Computed values

C54 TiSi2 in Fddd, In on Ti's site next to a vacancy of Ti, in the lowest form on its migration path by r2SCAN (remark: a rival form or path lies close; not checked against measurements) => relaxation volume 7.6 Å³